{"compound": "m-ZrO2", "system": "Ge_Zr center, charge -1, spin 1/2, about C1 symmetry, nucleus: Zr with 7 O at 2.04 to 2.28 Å, 3.65 Å from the atom with the most spin", "method": "DD-PBE0 on HSE06 geometries", "remark": "this charge is never the stable one; the isotropic part lacks core polarization", "axial ⁹¹Zr hyperfine coupling b (A∥ = a + 2b) [MHz]": -1.46}
{"compound": "ordered Hf0.5Zr0.5O2", "space_group": "#7", "system": "H_i-H_i pair, polar orthorhombic phase, Hf and Zr in alternate (001) planes, charge -1, spin 1/2, about C1 symmetry, nucleus: Zr with 7 O at 2.06 to 2.33 Å and 1 H at 2.22 Å, 3.71 Å from the atom with the most spin", "method": "PBEsol on HSE06 geometries", "remark": "hardly checked against measurements for such a metal; this charge is never the stable one; the orbital term is left out, and may be large; the isotropic part lacks core polarization", "axial ⁹¹Zr hyperfine coupling b (A∥ = a + 2b) [MHz]": -6.38}